Computed values

When the band of the antisymmetric Si-C stretch of CH3 bonded to Ru and Si (one mode per cell) at the reacting site before the step Cl* + SiMe3* → SiMe3Cl (earlier: SiMe3Cl dissociates at its bond to Cl) on Ru(0001) (clean) (cell covering 1.0 square nanometres) is calculated with r²SCAN+rVV10 (remark: such values missed their lab check in r2SCAN+rVV10), the harmonic wavenumber is 626 cm-1 and the harmonic wavenumber with D in place of H is 585 cm-1.
When a Hf atom (bonded to 5 O at 2.00 to 2.13 Å and 2 N at 2.19 to 2.62 Å; bonded to the added N; 2.7 Å into the monoclinic HfO2(010) from the electrode's outer plane) at interstitial N (2.1 Å into the monoclinic HfO2(010) from the electrode's outer plane) in a stack of TiN(001)/m-HfO2(010)/TiN(001) stack is calculated with PBEsol ΔSCF on r²SCAN geometries (remark: atoms' shifts narrowly missed their lab check; one small model of the interface; the stack has a lower, rebuilt form; includes a wider rearrangement of the stack; atoms move off their sites; a final state screened by an electron from the metal, up to 1 eV under the poorly screened one; the oxide's binding energies are probably too high), the difference of the Hf 4f binding energy from that of gaseous HfF4 (the solid's counted from the Fermi level, and the gas's from the vacuum level) is -9.01 eV.